Computed values

compound	space group	case	method	remark	result	experimental value
AgPtCuAl5	P4mm	-1.5% uniaxial strain along [001]	r2SCAN	-	density of electronic states g(E) within roughly 0.2 eV on either side of the Fermi level 0.281 states/eV per atom; strain-induced change in total energy 1.421 meV/atom; uniaxial stress (tension positive) -1.922 GPa	-
Ta5In3	Cmmm	-	PBEsol	-	density of electronic states g(E) within roughly 0.2 eV on either side of the Fermi level 0.561 states/eV per atom; Voigt–Reuss–Hill shear modulus 67.63 GPa; aggregate Young's modulus Y (VRH) 178.6 GPa; Poisson's ratio (Voigt–Reuss–Hill average) 0.321; longitudinal sound velocity vl (polycrystalline) 4.283 km/s; vt (polycrystal) 2.201 km/s	-
HfVSeTe₃	Pm	lattice parameters set to HfNbSeTe₃ values	optB86b-vdW	-	net spin moment 0.2 μB per atom	-
elemental bismuth (Bi)	Pnma	-	r2SCAN	doubtful	density of electronic states g(E) within roughly 0.4 eV on either side of the Fermi level 0.452 states/eV per atom	-
Ge₅SnS₅Se	P3m1	at 1.5 GPa	PBEsol	-	cell volume per atom 20 Å3/atom	-
Mg2Cd3Se3Te2	R3m	-3% biaxial strain in the (10-10) plane	PBEsol	doubtful: the gap is so narrow that the bands may be inverted	harmonic mean of the directional hole effective masses 0.202 mₑ	-
MgPb₂Sn₂Te₅	R3m	-	TM	-	enthalpy of formation -0.4 eV per atom	-
Cd₃HgZn₄Se₈	R3m	at 6 GPa	HSE06	-	computed band gap 1.3 eV	-
TiSi3NbC5	P3m1	-	PBEsol	-	density of electronic states g(E) within roughly 0.2 eV on either side of the Fermi level 0.321 states/eV per atom	-
Si5GeC4	Imm2	-	LAK	-	density of electronic states g(E) within roughly 0.2 eV on either side of the Fermi level 0.067 states/eV per atom	-
VSn₂PtSe₈	P3m1	-	LDA	-	net spin moment 0.1 μB per atom	-
MgZr₂Mo	P4/mmm	-	r2SCAN	-	cell volume per atom 21 Å3/atom	-
Hf₄PtGa	I422	-	MS-B86bl	doubtful: it includes the strain energy of another functional's geometry	enthalpy of formation -0.6 eV per atom	-
Sm₃InO	Pm3̄m	-	PBEsol	-	cell volume per atom 23 Å3/atom	-
VTiTaO6	P42nm	-	PET-OMat-S (machine-learned potential)	without LO-TO splitting	top zone-centre optical mode 801 cm^-1	-
tantalum(IV) selenide (TaSe₂)	P6̄m2	under biaxial strain of +3% in the (0001) plane	r²SCAN+D3(BJ)	-	unit-cell parameter a 3.555 angstrom; c-axis lattice parameter 25.39 angstrom; volumetric mass density 8.102 g/cm^3; average distance from each atom to its closest neighbor 2.619 angstrom; minimum first-shell distance around Se 2.617 angstrom; maximum first-shell bond length around selenium 2.622 angstrom	unstrained TaSe2 (4Ha, P-6m2): a = 3.436 Å, density 8.665 g/cm³
MgNi₂B₂	I4/mmm	-	MACE-MPA-0 (machine-learned potential)	without LO-TO splitting	top zone-centre optical mode 585 cm^-1	-
Zr₂Ta₂NbCo	C2/m	uniaxial strain ∥ [001]: -1%	r2SCAN	-	maximum first-shell bond length around zirconium 3.390 angstrom; mean lateral strain ε_lat 0.324 %	-
Lu4PdPtN4	Cmmm	-	r2SCAN	-	cell volume per atom 14 Å3/atom	-
Nb₃Ru	Pm3̄n	uniaxial strain ∥ [111]: +1%	PBEsol	-	density of electronic states g(E) within roughly 0.2 eV on either side of the Fermi level 0.727 states/eV per atom; strain-induced change in total energy 0.831 meV/atom; uniaxial stress (tension positive) 1.607 GPa	-
C₂₆H₂₈N₄O₂	P2₁/c	-	ωB97X	-	computed minimum direct band gap 6.925 eV	-
MgY₂Ni₉	R3m	under biaxial strain of +1.5% in the (101̄0) plane	HSE06	-	density of electronic states g(E) within roughly 0.4 eV on either side of the Fermi level 0.267 states/eV per atom; spin polarisation in the vicinity of the Fermi level 7.51 %; highest spin moment of any atom 0.703 Bohr magnetons	-
Ba₂Cu₂Cd₂Te₅	C2/m	-	r2SCAN	-	harmonic mean of the directional hole effective masses 0.321 mₑ; Voigt–Reuss–Hill shear modulus 16.17 GPa; aggregate Young's modulus Y (VRH) 41.72 GPa; Poisson's ratio (Voigt–Reuss–Hill average) 0.290; longitudinal sound velocity vl (polycrystalline) 3.017 km/s	-
Ti₆Sn₂As	P6̄2m	-	HSE06	-	computed band gap 0.0 eV	-